compound & system & theory & remark & E$_a$ relative to separately adsorbed reactants [eV] \\
\hline
the reaction Ir(EtCp)(cod)* + O* → Ir(EtCp)* + cyclo[CH(O)CH2CH2CHCHCH2CH2CH]* on Ir(211) & cod: 1,5-cyclooctadiene & RPBE//rev-vdW-DF2 & an adsorbate's ring lies on the surface, and has nearly left its metal; the barrier may be far too high, as the path may not begin at the reactant's lowest pose; only an estimate, as no saddle converged & 2.61 \\
the reaction TiI4* + Al* → TiI3* + AlI* on Al-terminated γ-TiAl(110) precovered with 17.5 Al per nm² & 1.37 nm² cell & optB88-vdW//rev-vdW-DF2 & the same calculation in rev-vdW-DF2 missed its lab check on clean surfaces' barriers; an adsorbed state may be short-lived; it may split as it lands & 0.23 \\
reaction Rh(EtCp)(chd)* + H* → Rh(chd)* + EtCpH* on Rh(211) & EtCpH: 1-ethylcyclopentadiene, chd: 1,3-cyclohexadiene & rev-vdW-DF2 & this method missed its lab check; an adsorbate's ring lies on the surface, and has nearly left its metal; the path may rise further; only an estimate, as no saddle converged & 2.88 \\
reaction MoCp(CO)2(NO)* + O* → Mo(cyclo[CCHCHCHCH])(CO)2(NO)* + OH* on Mo(110) precovered with 11.4 O per nm² & in-plane cell area 1.75 nm² & r2SCAN+rVV10//rev-vdW-DF2 & the same calculation in rev-vdW-DF2 missed its lab check on clean surfaces' barriers; the layer rearranges into a higher form than its reference, and a lower one may exist; the layer rearranges into a lower form than its reference; the layer has a lower arrangement that the search missed & 2.34 \\